At the r²SCAN+D4 level, a hydrogen-for-oxygen substitution in zinc silicate phase II (1-in-16 replacement) shows a net spin moment of the cell of 1 μB and a largest spin moment on one atom of 0.077 μB.

According to PBEsol+SOC, Pd substituting for Ni in NiWO4 (P2/c) (25% Pd) (remark: not the ground state) has a net spin moment of the cell of 4.002 μB, a largest spin moment on one atom of 1.520 μB and a largest orbital moment on one atom, in size of 0.192 μB.

At the HSE level, a neutral ruthenium-on-antimony antisite in Mg$_{2}$RuCoSb$_{2}$ (C2/c) (24-atom supercell) (remark: doubtful: the cells may be in different spin or electronic states, so their differences needn't come from the stated change) shows a net spin moment of the cell of 7.924 μB and a largest spin moment on one atom of 1.861 μB.

At the EV93 level, a neutral Br vacancy in CsSrBiBr6 (P312) (27-atom cell) shows a net spin moment of the cell of 1.001 μB and a largest spin moment on one atom of 0.431 μB.

At the DD-RSH-CAM level, a neutral nitrogen vacancy in Al$_{8}$NP$_{7}$ (P$\bar{4}$m2) (64-atom supercell) (remark: doubtful) shows a net spin moment of the cell of 1 μB.

According to DFT-LDA, a neutral selenium vacancy (site 4 of 7) in Hf$_{4}$SSe$_{7}$ (P3m1) (36-atom supercell) (remark: doubtful) has a net spin moment of the cell of 0.036 μB and a largest spin moment on one atom of 0.004 μB.

According to BEEF-vdW, a gold-for-cobalt substitution (9-fold site) in ZrCoZn (P31m) (1-in-9 replacement) (remark: doubtful) has a net spin moment of the cell of 1.251 μB.

According to DFT-LDA, a neutral lutetium-on-potassium antisite in KLuO$_{2}$ (R$\bar{3}$m) (28-atom supercell) has a net spin moment of the cell of 0.003 μB and a largest spin moment on one atom of 0.001 μB.